formula; symmetry; method; remark; B/G ratio; longitudinal sound velocity [km/s]; transverse elastic wave velocity vt [km/s]; Debye velocity [km/s]; Debye characteristic temperature [K]; minimum phonon thermal conductivity [W/m-K]
Y2Ni3Ru; R-3m; r2SCAN; metallic, and in good metals electrons carry most of the heat; 2.96; 5.04; 2.43; 2.73; 325; 0.88
SrYMnS4; P-1; r2SCAN; -; 1.61; 4.64; 2.71; 3.00; 313; 0.68
Y2CoNiC; P4/mmm; r2SCAN; metallic, and in good metals electrons carry most of the heat; 1.93; 5.68; 3.14; 3.50; 404; 1.0
C11H12O5S; P-1; r²SCAN+rVV10; -; 2.57; 3.78; 1.91; 2.14; 304; 0.96
BaCo(CO3)2; P-1; r²SCAN+U; -; 2.82; 5.25; 2.58; 2.89; 372; 1.1
BaSrMgGa; F-43m; r2SCAN; metallic, and in good metals electrons carry most of the heat; 1.61; 3.31; 1.93; 2.14; 195; 0.37
MoCrCoIr; Pmmm; r2SCAN; metallic, and in good metals electrons carry most of the heat; 1.72; 5.43; 3.10; 3.45; 434; 1.2
RhOF; P21; r2SCAN; -; 2.54; 5.77; 2.93; 3.28; 432; 1.3